Computed values

ZnMgO2 in Pmmn; DFT (PBEsol); atomic volume: 9.5 Å³ per atom